Simulation summary

clean Pt(111), bis(tert-butylimido)bis(dimethylamido)molybdenum adsorbed, cell footprint 1.07 nm²; r²SCAN+rVV10 (remark: its electronic state is in doubt); shortest distance from the molecule's Mo to the surface's Pt: 2.60 Å; shortest distance from the molecule's N to the surface's Pt: 2.09 Å; elongation of the molecule's most stretched Mo-N bond on adsorption: 14 %; net Bader charge of the adsorbed molecule: 0.37 e